Calculated properties

Q: What does DFT (PBEsol) give for Ni₃Cu intermetallic in I4/mmm (+3% uniaxial deformation along [110])?
A: The magnetic moment is 0.42 μB/atom.

Q: What does DFT (PBE) give for Fe6PtGe in P4/mmm (-0.8% uniaxial strain along [001])?
A: The lattice constant a is 3.778 Å, the lattice constant c is 6.979 Å, the density is 10.05 g/cm³, the mean distance to the nearest neighbour is 2.552 Å, the shortest distance from Fe to its first shell of neighbours is 2.532 Å and the longest distance from Fe to its first shell of neighbours is 2.671 Å.

Q: What does DFT-LDA give for ordered Ta₀.₅Nb₀.₅C in R3̄m (under biaxial strain of +3.6% in the (0001) plane, other dimensions fixed)?
A: The calculated band gap is 0.00 eV.

Task: estimate the PET-MAD-S 1.6 (machine-learned potential) result for anatase (TiO₂) (under biaxial strain of +2% in the (001) plane).
Answer: energy relative to the unstrained cell 8.056 meV/atom and mean in-plane stress, positive in tension 5.653 GPa

Task: estimate the PBE+D3(BJ) result for WNbS2Te2 in P-6m2.
Answer: formation energy -0.60 eV/atom

Q: What does r2SCAN meta-GGA give for TlBPAs in R3m?
A: The volume is 20.1 Å³/atom.

Q: What does revTPSS give for Li₂Bi₂SO₃ in Imm2 (remark: doubtful: it includes the strain energy of another functional's geometry)?
A: The formation energy is -1.21 eV/atom.

Q: What does DFT (PBE) give for lanthanum boride (LaB₆) in Pm3̄m?
A: The density of states within about 0.2 eV of the Fermi level is 0.133 states/eV per atom, the shear modulus (Hill average) is 129.8 GPa, the Young's modulus (Hill average) is 312.1 GPa, the elastic constant C11 is 472.4 GPa, the elastic constant C12 is 25.55 GPa and the elastic constant C44 is 88.79 GPa.
When it is measured, the Young's modulus is 478.56 GPa (293 K), the C11 is 474 GPa (single crystal, 200 K, ultrasonic), the C12 is 18 GPa (single crystal, 200 K, ultrasonic) and the C44 is 90.1 GPa (single crystal, 300 K, sound velocity).

Q: What does DFT (PBE) give for polar orthorhombic ZrO₂ (+1.6% strain along [001], no Poisson relaxation) (remark: doubtful)?
A: The electron effective mass is 1.91 m_e.

Task: estimate the r2SCAN meta-GGA result for rock-salt CdS in Fm3̄m (under biaxial strain of +1.5% in the (001) plane).
Answer: energy relative to the unstrained cell 3.484 meV/atom and mean in-plane stress, positive in tension 2.015 GPa

Task: estimate the RPBE result for a sheet of In2Ga2SSe3 (-1.5% biaxial strain in its plane) (remark: doubtful).
Answer: electron affinity 3.58 eV

Task: estimate the optB88-vdW result for GeZrN₂ in R3̄m.
Answer: volume 13.3 Å³/atom